Computed values

compound  space group  system  method  remark  ¹¹⁵In hyperfine A-tensor eigenvalue with the smallest absolute value [MHz]  intermediate-magnitude principal value of the ¹¹⁵In hyperfine tensor [MHz]  largest-magnitude principal component of the indium-115 hyperfine interaction [MHz]
c-indium oxide  -  In vacancy defect, charge 0, spin 1/2, on the In site with 6 O at a mean 2.19 Å, about C2 symmetry, nucleus: In with 6 O at 2.07 to 2.28 Å, 4.43 Å from the atom with the most spin, mean of 2 alike  HSE06  the isotropic part lacks core polarization  -1.76  -2.18  -2.28
IGZO (InGaZnO4)  P2/m  F-for-O substitution neighboring a Li-for-Zn substitution, Ga and Zn ordered in rows, charge +2, spin 1, on the O site with 3 In and 1 Zn at a mean 2.12 Å, about C1 symmetry, nucleus: In with 6 O at 2.14 to 2.23 Å, 4.56 Å from the atom with the most spin  HSE06  the isotropic part lacks core polarization  -14.3  -14.8  -15.2